DFT results

compound	system	functional	remark	result
hydroxylated hexagonal La2O3(0001), with 10.0 OH per nm²	Cl atom (in AlClHO; bonded to Al; accepting an H bond from O) of the adsorbed product of the step O-AlCl2* + H2O → O-AlCl(OH)* + HCl (earlier: AlCl3 monomer binds at O-H and loses Cl as HCl), coverage 0.83 per nm²	HSE06 ΔSCF on r2SCAN+rVV10 geometries	its lab check passed, but had no case like this; one of several forms of this termination; the surface is metastable, as it has a lower form; the product may have lower forms; a little less sure, as it converged slowly	Cl 2p3/2 core-level binding energy (CLBE, from the surface's pre-adsorption vacuum level, aligned to one measured peak) 202.99 eV
α-cristobalite SiO2(101) with 4.9 F per nm²	Cl atom (bonded to Ta; Cl-Ta 2.32 Å; one of 4 alike) of intact adsorbed TaCl5, coverage 0.61 per nm²	PBEsol ΔSCF on r2SCAN+rVV10 geometries	its lab check passed, but had no case like this	Cl 2p3/2 core-level binding energy (CLBE, from the surface's pre-adsorption vacuum level, aligned to one measured peak) 205.03 eV
a-Ta2O5 (4.7 OH/nm²)	Cl atom (in Cl4Ta; bonded to Ta; accepting an H bond from O; one of 4 alike) of the adsorbed product of the step O-H* + TaCl5 → O-TaCl4* + HCl, adsorption density 0.79 nm⁻²	r2SCAN ΔSCF on r2SCAN+rVV10 geometries	its lab check passed, but had no case like this; one small patch, and a learned potential made the glass; the surface is metastable, as it has a lower form; the product may have lower forms	Cl 2p3/2 core-level binding energy (CLBE, from the surface's pre-adsorption vacuum level, aligned to one measured peak) 203.67 eV
hydroxylated monoclinic ZrO2 (-111) facet with 4.5 μ-OH groups per nm²	Cl atom (in Cl3Ti; bonded to Ti) of the adsorbed product of the step O-H* + TiCl4 → O-TiCl3* + HCl, adsorption density 0.75 nm⁻²	HSE06 ΔSCF on r2SCAN+rVV10 geometries	its lab check passed, but had no case like this; the product may have lower forms	Cl 2p3/2 core-level binding energy (CLBE, from the surface's pre-adsorption vacuum level, aligned to one measured peak) 202.77 eV
hydroxylated anatase TiO2(001), with 4.7 terminal OH per nm²	Cl atom (bonded to Ti, and to Ti of the surface; accepting an H bond from O; one of 2 alike) of intact adsorbed TiCl4, coverage 0.78 per nm²	PBEsol ΔSCF on r2SCAN+rVV10 geometries	its lab check passed, but had no case like this; the real surface's full reconstruction is left out; a bond of the surface opens	Cl 2p3/2 core-level binding energy (CLBE, from the surface's pre-adsorption vacuum level, aligned to one measured peak) 204.58 eV
β-Si3N4(0001) carrying 6.0 F nm⁻² and 6.0 NH nm⁻²	Cl atom (bonded to Ta; Cl-Ta 2.24 Å) of intact adsorbed TaCl5, adsorption density 0.67 nm⁻²	PBEsol ΔSCF on r2SCAN+rVV10 geometries	its lab check passed, but had no case like this	Cl 2p3/2 core-level binding energy (CLBE, from the surface's pre-adsorption vacuum level, aligned to one measured peak) 205.49 eV
bare TiN (100) substrate	Cl atom (in Cl3Si; bonded to Si; one of 2 alike) of the adsorbed product of the step Si2Cl6 → SiCl3* + SiCl3* (SiCl3 = trichlorosilyl), adsorption density 0.86 nm⁻²	r2SCAN ΔSCF on r2SCAN+rVV10 geometries	its lab check passed, but had no case like this; the product may have lower forms; a charge-transfer final state, so the main line may lie higher	Cl 2p3/2 binding energy (referenced to the Fermi level, calibrated to one measured line) 199.92 eV
hydroxylated monoclinic HfO2 (001) facet with 7.6 μ-OH groups per nm²	Cl atom (bonded to Hf; one of 2 alike) of intact adsorbed HfCl4, adsorption density 0.95 nm⁻²	r2SCAN ΔSCF on r2SCAN+rVV10 geometries	its lab check passed, but had no case like this; partly dissociated, with a bond stretched by over 18%	Cl 2p3/2 core-level binding energy (CLBE, from the surface's pre-adsorption vacuum level, aligned to one measured peak) 202.99 eV